Within r2SCAN+rVV10//rev-vdW-DF2, the reaction RuO2* → RuO* + O* on Ru(0001) precovered with 3.9 CO per nm² (1.02 nm² cell) (remark: the same calculation in rev-vdW-DF2 missed its lab check on clean surfaces' barriers) is found to have a forward barrier Ea,fwd, referenced to the adsorbed reactant of 0.50 eV and a reverse reaction barrier with respect to separately adsorbed products of 1.17 eV.
Within optB88-vdW//rev-vdW-DF2, the elementary step MoO2Cl2* → MoO2Cl* + Cl* on Si-covered Mo(110) with 10.7 preadsorbed Si atoms per nm² (1.12 nm² of surface per periodic cell) (remark: the same calculation in rev-vdW-DF2 missed its lab check on clean surfaces' barriers; an adsorbed state may be short-lived) is found to have a forward barrier Ea,fwd, referenced to the adsorbed reactant of 0.28 eV.
Within optB88-vdW//rev-vdW-DF2, the reaction SiHBr2* → SiBr2* + H* on Si-terminated C49-TiSi2(021) (axes a < c < b) (remark: the same calculation in rev-vdW-DF2 missed its lab check) is found to have a forward barrier Ea,fwd, referenced to the adsorbed reactant of 0.43 eV.
Within r2SCAN+rVV10//rev-vdW-DF2, the surface reaction CHCHCHCHC_ads → CCHCHCHC_ads + H_ads on single-crystal Ir(211) (remark: the same calculation in rev-vdW-DF2 missed its lab check) is found to have a forward barrier Ea,fwd, referenced to the adsorbed reactant of 0.32 eV.
Within r2SCAN+rVV10//rev-vdW-DF2, the reaction CCHCHCO* → CHCHC* + CO* on Rh(211) (remark: the same calculation in rev-vdW-DF2 missed its lab check; the slab's lower magnetic state isn't used) is found to have a forward barrier Ea,fwd, referenced to the adsorbed reactant of 0.21 eV.